crystal	space group	functional	remark	formation energy from the elements [eV/atom]
Zr2HfN3	P-3m1	DFT (PBEsol)	-	-1.92
cubic cesium tin bromide	-	revPBE	doubtful: it includes the strain energy of another functional's geometry	-1.25